Computed values

We ran PW91 on β-CoAl and found that its density of states within about 0.2 eV of the Fermi energy is 0.390 states/eV per atom and its average Fermi velocity is 3.363 10⁵ m/s.
When InGaPSb (space group R3m) (+6.75% shear strain between [0001] and [1-100]) is calculated with PW91, the density of states within about 0.2 eV of the Fermi energy is 0.162 states/eV per atom and the average Fermi velocity is 3.596 10⁵ m/s.
We ran LDA on LaY (space group P63/mmc) (at 4 GPa) and found that its density of states within about 0.2 eV of the Fermi energy is 1.229 states/eV per atom and its enthalpy relative to the P6̄m2 phase is -5.76 meV/atom.
When InGaSb₂ (indium gallium antimonide) (space group R3̄m) is calculated with PBE, the density of states within about 0.2 eV of the Fermi energy is 0.603 states/eV per atom and the average Fermi velocity is 8.760 10⁵ m/s.
We ran r2SCAN on Mg3Sc (space group P63/mmc) (remark: doubtful) and found that its density of states within about 0.2 eV of the Fermi energy is 0.683 states/eV per atom.
When PtPdSi (platinum palladium silicide) (space group F4̄3m) (ε_[001] = +3%, uniaxial) is calculated with LDA (remark: doubtful), the density of states within about 0.2 eV of the Fermi energy is 0.330 states/eV per atom, the average Fermi velocity is 8.270 10⁵ m/s and the E_strained − E_unstrained is -4.011 meV/atom.
We ran r2SCAN on WTiS₂Te₂ (space group P6̄m2) and found that its density of states within about 0.2 eV of the Fermi energy is 0.623 states/eV per atom, its spin polarization near the Fermi level is 38.23 % and its largest on-site spin moment is 0.189 μB.
We ran PBEsol on Ni₂GeSi (space group Pmc2₁) ((001) plane strained biaxially by -1.2%) and found that its density of states within about 0.2 eV of the Fermi energy is 0.274 states/eV per atom, its E_strained − E_unstrained is 2.468 meV/atom and its avg. in-plane stress (+ = tension) is -2.286 GPa.